{"formula": "intermetallic La2AgAl2", "sg": "C2/m, #12", "xc": "DFT (r2SCAN)", "average Bader charge of La [e]": 1.24, "average Bader charge of Ag [e]": -1.40, "average Bader charge of Al [e]": -0.54}
{"formula": "lutetium cobalt boride (Lu2CoB6)", "sg": "Pbam, #55", "xc": "DFT (r2SCAN)", "average Bader charge of Lu [e]": 1.70, "average Bader charge of Co [e]": 0.26, "average Bader charge of B [e]": -0.61}
{"formula": "lithium lead palladium oxide (Li4PbPdO6)", "sg": "C2, #5", "xc": "DFT (r2SCAN)", "average Bader charge of Li [e]": 0.91, "average Bader charge of Pb [e]": 2.05, "average Bader charge of Pd [e]": 1.43, "average Bader charge of O [e]": -1.19}
{"formula": "TiVGeN", "sg": "P-3m1, #164", "xc": "DFT (r2SCAN)", "average Bader charge of Ti [e]": 1.49, "average Bader charge of V [e]": 1.29, "average Bader charge of Ge [e]": -0.96, "average Bader charge of N [e]": -1.82}
{"formula": "Al2S3", "sg": "Cc", "xc": "DFT (r2SCAN)", "average Bader charge of Al [e]": 2.34, "average Bader charge of S [e]": -1.56}
{"formula": "ordered Hg0.5Cd0.5Se", "sg": "P3m1, #156", "xc": "r2SCAN+rVV10", "average Bader charge of Hg [e]": 0.44, "average Bader charge of Cd [e]": 0.81, "average Bader charge of Se [e]": -0.63}
{"formula": "vanadium molybdenum oxide (V2MoO8)", "sg": "Cm, #8", "xc": "r2SCAN+rVV10", "average Bader charge of V [e]": 2.33, "average Bader charge of Mo [e]": 2.90, "average Bader charge of O [e]": -0.94}
{"formula": "intermetallic Ti2Ta4Nb", "sg": "P-1, #2", "xc": "DFT (r2SCAN)", "average Bader charge of Ti [e]": 0.89, "average Bader charge of Ta [e]": -0.40, "average Bader charge of Nb [e]": -0.17}
{"formula": "Ca4Au3Ga", "sg": "Pmm2", "xc": "DFT (r2SCAN)", "average Bader charge of Ca [e]": 1.38, "average Bader charge of Au [e]": -1.49, "average Bader charge of Ga [e]": -1.03}
{"formula": "neodymium cobalt phosphide (NdCo3P2)", "sg": "Pmmn, #59", "xc": "DFT (r2SCAN)", "average Bader charge of Nd [e]": 1.52, "average Bader charge of Co [e]": 0.05, "average Bader charge of P [e]": -0.83}
{"formula": "strontium yttrium aluminum oxide (SrYAl3O7)", "sg": "Cmm2, #35", "xc": "DFT (r2SCAN)", "average Bader charge of Sr [e]": 1.65, "average Bader charge of Y [e]": 2.30, "average Bader charge of Al [e]": 2.55, "average Bader charge of O [e]": -1.66}
{"formula": "Ba2Ca2P2Se", "sg": "I4/mmm, #139", "xc": "r2SCAN+rVV10", "average Bader charge of Ba [e]": 1.33, "average Bader charge of Ca [e]": 1.43, "average Bader charge of P [e]": -2.02, "average Bader charge of Se [e]": -1.48}
{"formula": "KTl3(CO3)4", "sg": "R32", "xc": "DFT (r2SCAN)", "average Bader charge of K [e]": 0.89, "average Bader charge of Tl [e]": 1.41, "average Bader charge of C [e]": 2.34, "average Bader charge of O [e]": -1.21}
{"formula": "C12H8FN3", "sg": "P-1, #2", "xc": "r2SCAN+rVV10", "average Bader charge of C [e]": 0.25, "average Bader charge of H [e]": 0.09, "average Bader charge of N [e]": -0.98, "average Bader charge of F [e]": -0.69}
{"formula": "InNp2F8", "sg": "C2/m", "xc": "r2SCAN+U", "average Bader charge of In [e]": 0.97, "average Bader charge of Np [e]": 2.65, "average Bader charge of F [e]": -0.78}
{"formula": "Sc2TaGe2", "sg": "P4/mbm", "xc": "DFT (r2SCAN)", "average Bader charge of Sc [e]": 1.50, "average Bader charge of Ta [e]": 0.12, "average Bader charge of Ge [e]": -1.56}
{"formula": "Pd2TiSb", "sg": "P4/mmm", "xc": "DFT (r2SCAN)", "average Bader charge of Pd [e]": -0.62, "average Bader charge of Ti [e]": 1.44, "average Bader charge of Sb [e]": -0.19}
{"formula": "strontium silver antimonide (SrAg4Sb2)", "sg": "R-3m, #166", "xc": "DFT (r2SCAN)", "average Bader charge of Sr [e]": 1.42, "average Bader charge of Ag [e]": -0.04, "average Bader charge of Sb [e]": -0.64}
{"formula": "barium palladium silicide (BaPd4Si12)", "sg": "Im-3, #204", "xc": "DFT (r2SCAN)", "average Bader charge of Ba [e]": 1.22, "average Bader charge of Pd [e]": -1.00, "average Bader charge of Si [e]": 0.23}
{"formula": "Zr5InBi3", "sg": "P63/mcm", "xc": "DFT (r2SCAN)", "average Bader charge of Zr [e]": 1.04, "average Bader charge of In [e]": -1.01, "average Bader charge of Bi [e]": -1.39}
{"formula": "Tl3Pb2NpS6", "sg": "C2/m", "xc": "r2SCAN+rVV10", "average Bader charge of Tl [e]": 0.61, "average Bader charge of Pb [e]": 1.07, "average Bader charge of Np [e]": 2.00, "average Bader charge of S [e]": -1.00}
{"formula": "platinum vanadium selenide (Pt2VSe3)", "sg": "P21/m, #11", "xc": "r2SCAN+rVV10", "average Bader charge of Pt [e]": -0.26, "average Bader charge of V [e]": 1.38, "average Bader charge of Se [e]": -0.29}
{"formula": "intermetallic LaRh2Ga", "sg": "Pmmn, #59", "xc": "DFT (r2SCAN)", "average Bader charge of La [e]": 1.45, "average Bader charge of Rh [e]": -0.85, "average Bader charge of Ga [e]": 0.24}
{"formula": "Zr4C2SbSe", "sg": "P-6m2, #187", "xc": "DFT (r2SCAN)", "average Bader charge of Zr [e]": 1.71, "average Bader charge of C [e]": -2.22, "average Bader charge of Sb [e]": -1.10, "average Bader charge of Se [e]": -1.31}